{"formula": "reaction Ti(cyclo[CCHCHCHCH])* → Ti* + cyclo[CCHCHCHCH]* on Si/Ti-terminated C54-TiSi2(131) (axes a < b < c)", "xc": "harmonic transition-state theory on RPBE//rev-vdW-DF2", "remark": "DFT didn't follow the whole path", "log10 of the forward rate constant in s⁻¹ (200 °C)": -5.9, "log10 of the forward rate constant in s⁻¹ (300 °C)": -2.5, "log10 of the forward rate constant in s⁻¹ (400 °C)": -0.1, "log10 of the backward rate constant in s⁻¹ (300 °C, per site at unit coverages)": 2.9}
{"formula": "wurtzite ZnO", "sg": "P63mc", "case": "Si on Zn's site next to a vacancy of Zn, charge 0, C1 symmetry, local vibrational mode: the highest of 5 found about its light atoms, mainly a stretch of O-Si", "xc": "r²SCAN", "remark": "its lab check passed, but had no case like this; further local modes may be missing", "harmonic wavenumber [cm-1]": 933, "harmonic wavenumber (³⁰Si in place of ²⁸Si at the defect's Si) [cm-1]": 921, "harmonic wavenumber (¹⁸O in place of ¹⁶O at an O 1.62 Å from the defect's Si) [cm-1]": 905}
{"formula": "beta-Si3N4", "case": "pair made of a silicon-on-nitrogen antisite defect and a hydrogen interstitial (Si_N–H_i), N site type: 3 × Si at mean 1.73 Å, spin polarization 0 μB at q = +2 and 1 μB at q = +1, metastable minimum used for q = +1", "xc": "HSE06", "remark": "one charge is never the lowest (negative U); the pair isn't bound at some charges", "transition level above valence band (+2/+1) [eV]": 2.97, "transition level below conduction band (+2/+1) [eV]": 2.80}
{"formula": "bixbyite In2O3", "sg": "Ia-3", "case": "Mo on In's site next to N on O's site, charge +1, C1 symmetry", "xc": "HSE06 at r²SCAN's lattice", "bond length N-Mo (at the defect) [Å]": 1.757}
{"formula": "heavily B-doped ZnO (P6₃mc) at a doping level of 5.9×10²⁰ cm⁻³ (1.39% of Zn replaced)", "case": "periodically repeated neutral dopants, lattice constants fixed at the undoped r2SCAN values, no SOC", "xc": "LAK on r²SCAN geometries", "remark": "not checked against measurements", "number of free electrons per dopant": 1}
{"formula": "In-Zn-O in the amorphous phase (In:Zn at. ratio 2:1)", "case": "O atom (bonded to 2 In and 2 Zn at 1.94 to 2.19 Å), quenched, defect-free, sample ID 3", "xc": "r²SCAN", "remark": "such values missed their lab check; a learned potential made the glass", "quadrupole coupling C_Q of ¹⁷O [MHz]": 1.45, "field-gradient asymmetry η": 0.57}
{"formula": "N out-diffusion at the Al-terminated γ-TiAl(110) surface", "case": "indices of the four-atom cell, 1.5 N atoms/nm², from its most stable site 2.15 to 5 Å deep to that up to 2.15 Å deep", "xc": "BEEF-vdW on rescaled rev-vdW-DF2 geometries", "remark": "not checked against measurements", "overall barrier (without zero-point energy) [eV]": 2.14}
{"formula": "wurtzite AlN", "sg": "P6_3mc", "case": "pair made of titanium incorporated on the aluminum sublattice and zirconium incorporated on the aluminum sublattice (Ti_Al–Zr_Al), charge -1, spin 1/2, about Cs symmetry, nucleus: Al with 4 N at 1.80 to 1.91 Å, 3.19 Å from the atom with the most spin, mean of 2 alike", "xc": "PBEsol on HSE06 geometries", "remark": "the ground state is unsure; the isotropic part lacks core polarization", "isotropic ²⁷Al hyperfine coupling a [MHz]": 22.0, "axial ²⁷Al hyperfine coupling b (A∥ = a + 2b) [MHz]": 1.45}
{"formula": "Si dangling bond (backed by two Si and one O) near the interface of SiO2 on Si(001) under 1.5% biaxial compression", "case": "0.7 Å into the Si from interface 2, total charge 0, reaction: Si• + H2 → Si-H + H", "xc": "HSE06", "remark": "one path at one site in one model; this method missed its lab check", "reaction energy from separated reactants to separated products [eV]": 1.24}
{"formula": "Ni2Al3", "sg": "P-3m1", "case": "ruthenium impurity atoms dissolved, chemical potentials bounded by the elemental phases or spontaneous vacancy formation, competing compounds not considered", "xc": "PBEsol on r²SCAN geometries", "remark": "the same calculation in r2SCAN missed its lab check; this route is in doubt", "equilibrium activation energy of diffusion by Ni vacancies, from its most stable site (Ni-rich) [eV]": 4.57, "equilibrium activation energy of diffusion by Al vacancies, from its most stable site (Ni-rich) [eV]": 3.49, "equilibrium activation energy of diffusion by Ni vacancies, from its most stable site (Al-rich) [eV]": 3.01, "equilibrium activation energy of diffusion by Al vacancies, from its most stable site (Al-rich) [eV]": 7.11}
{"formula": "N on O's site near the interface of amorphous HfO2 on amorphous In2O3", "case": "5.5 Å into the amorphous In2O3 from interface 1", "xc": "TASK", "remark": "one site in one model; shallow levels aren't counted; includes a wider rearrangement of the stack; a more oxidized form may be more stable", "stable charge across the gap of amorphous In2O3 [e]": 5}
{"formula": "six-coordinate site of α-AlF3(01-12)", "case": "reaction Al(py)* + 3 F* → Al vacancy + AlF3(py)(g) (py = pyridine) at a top Al atom (originally bonded to 6 F), A = 1.92 nm² per surface cell", "xc": "rev-vdW-DF2//r²SCAN+rVV10", "remark": "not checked against measurements; a state may be metastable", "desorption energy of the etch product [eV]": 4.72}
{"formula": "slab of Si(100)-(2×1) with one NH2 and one H bonded to every dimer, NH2 lining one side of the row and H the other", "case": "etch step (*Si)2(*SiH)Si(NH2) + HF(g) + H2O(g) → (*Si)(*SiH)SiF(NH2) + *SiH + H2O(g) (HF breaking the Si-Si back bond, with H2O as the proton's relay), 1.18 nm² slab model", "xc": "rev-vdW-DF2//r²SCAN+rVV10", "remark": "not checked against measurements", "co-adsorption energy of both molecules before reaction (negative if bound) [eV]": -1.37}
{"formula": "initially clean Cu(110) surface with Cl at a coverage of 16.7 × 10¹⁴ cm⁻²", "case": "recoil ejection of Cl from the surface, single recoil event of 5.866 eV, Cl knocked outward at 0° to the surface normal, starting 2.61 Å below the highest atom, 2 Cl-Cu bonds to the substrate, 0.72 nm² supercell at 0 K", "xc": "r²SCAN molecular dynamics", "kinetic energy of the Cl along the normal (at 9.37 fs) [eV]": 5.37, "kinetic energy of the Cl along the normal (at 19.5 fs) [eV]": 4.81, "kinetic energy of the Cl along the normal (at 29.69 fs) [eV]": 4.56, "kinetic energy of the Cl along the normal (at 40.27 fs) [eV]": 4.02, "kinetic energy of the Cl along the normal (at 49.9 fs) [eV]": 3.40, "kinetic energy of the Cl along the normal (at 62.9 fs) [eV]": 2.67}
{"formula": "H_i defect in amorphous In-Ga-Zn oxide, cation ratio In:Ga:Zn = 1:2:1", "case": "171-atom cell, configuration 6", "xc": "DD-PBE0", "remark": "a learned potential made the glass; the activation energy is too high, to judge by measurements", "long-range migration barrier from the deepest site (charge +1) [eV]": 1.00}
{"formula": "CO on Ru/Si-terminated RuSi(110) (CsCl type) with 14.4 Si/nm² precoverage", "case": "lateral cell area: 0.97 nm²", "xc": "RPBE//rev-vdW-DF2", "remark": "the same calculation in rev-vdW-DF2 missed its lab check on clean surfaces; an adsorbed state may be short-lived", "adsorption energy (negative if bound) [eV]": -0.06, "change in adsorption energy from the clean surface (positive if weaker) [eV]": 1.34}
{"formula": "Si0.5Ge0.5(100)-p(2×2) buckled dimers + 1.6 O/nm² (adsorbed on the bare surface)", "case": "removal of one surface atom as GeO(g), A = 1.23 nm² per surface cell", "xc": "HSE06//r²SCAN+rVV10", "remark": "not checked against measurements; a rebuilt layer, which a real surface needn't reach; an upper bound; one random arrangement of the alloy", "removal energy (at the easiest site found, with any ligands taken from the surface) [eV]": 4.78}
{"formula": "α-quartz SiO2(10-10) covered with vicinal silanols at a density of 7.6 nm⁻²", "case": "band of the rock of CH3 bonded to Si (mixed with the antisymmetric Si-C stretch of CH3 bonded to Si; the 2nd highest in wavenumber of 3 such; 2 modes per cell) at the reacting site after the step O-H* + SiMe3(NMe2) → O-SiMe3* + HNMe2, A_cell = 1.3 nm²", "xc": "r²SCAN+rVV10", "remark": "the product may have lower forms", "share of the named motion in the band [%]": 57}
{"formula": "3C-SiC", "sg": "F-43m", "case": "bromine incorporated on the carbon sublattice (Br_C), BTE-RTA, T = 300 K, q = +1, n_def = 1e20 cm⁻³, carrier-phonon scattering not included", "xc": "PBEsol (partly with r²SCAN force constants) + T-matrix and Boltzmann transport", "remark": "the same calculation in r2SCAN missed its lab check on dopants that give free carriers; the defect's scattering is probably a little low; may not be converged in the phonon mesh; from a small supercell, whose images affect the defect strongly", "phonon frequency (below which 50% of the heat is carried) [THz]": 2.1, "phonon mean free path (below which 50% of the heat is carried) [nm]": 1500}
{"formula": "amorphous form of Ga2O3", "case": "O atom (neighbours Ga at 1.87 Å (which has 5 O), Ga at 1.90 Å (4 O), Ga at 1.93 Å (5 O)), defect-free, melt-quenched sample 8, broadened by 1 eV, energy scale aligned to the experimental peak of ZnO", "xc": "r²SCAN with half a core hole", "remark": "not checked against measurements; a learned potential made the glass", "peak cross-section of the O K-edge absorption (1st of 3 peaks) [Mb]": 1.31, "peak cross-section of the O K-edge absorption (2nd of 3 peaks) [Mb]": 0.77, "peak cross-section of the O K-edge absorption (3rd of 3 peaks) [Mb]": 0.79}
{"formula": "gaseous CrO2(OH)(OiPr)", "case": "name: hydroxo(isopropoxo)dioxochromium", "xc": "G0W0@ωB97X-D3(BJ)//ωB97X-D3(BJ)", "remark": "not checked against measurements", "binding energy of occupied level 13 (counted from the highest, with levels of like energy grouped) [eV]": 15.0, "binding energy of occupied level 14 (counted from the highest, with levels of like energy grouped) [eV]": 15.5, "binding energy of occupied level 15 (counted from the highest, with levels of like energy grouped) [eV]": 16.0, "binding energy of occupied level 16 (counted from the highest, with levels of like energy grouped) [eV]": 17.0, "binding energy of occupied level 17 (counted from the highest, with levels of like energy grouped) [eV]": 17.3, "binding energy of occupied level 18 (counted from the highest, with levels of like energy grouped) [eV]": 19.8}
{"formula": "monoclinic ZrO2", "sg": "P21/c", "case": "Ga on Zr's site, charge 0, spin 1/2, about C1 symmetry, nucleus: O with 1 Ga at 1.91 Å and 2 Zr at 2.03 to 2.15 Å, 2.74 Å from the atom with the most spin", "xc": "r²SCAN on HSE06 geometries", "remark": "a lower, rearranged state exists", "quadrupole coupling eQVzz/h of ¹⁷O [MHz]": -2.05, "net spin on the atom (in its Voronoi cell) [electrons]": 0.031}
{"formula": "RuAl", "sg": "Pm-3m", "case": "Y migration by the vacancy mechanism, on Ru's site, paired with a vacancy of Ru", "xc": "optB86b-vdW on r²SCAN geometries", "remark": "the same calculation in r2SCAN missed its lab check; an upper bound", "activation energy of diffusion at a fixed vacancy concentration [eV]": 1.90}
{"formula": "the aqueous cleavage of the Mo-O bond of MoO2(OH)-OMoO2OH (a cluster model of MoO3) by H3PO4", "case": "4 further explicit waters, etchant at 1 mol/L, an alternative to the lowest path found, a path on which the metal first binds the new group", "xc": "ωB97M-V/SMD//B3LYP-D4", "remark": "this method missed its lab check; the metal has fewer neighbors than in many solids, so may react far more easily than its film; the metal may hold too few waters; ωB97M-V's barriers on metals are below measured ones; forms with a further bridge, which can be much lower, were left out", "Gibbs energy barrier at 25 °C (largest rise from the reactants or any minimum reached first) [kJ/mol]": 48.8}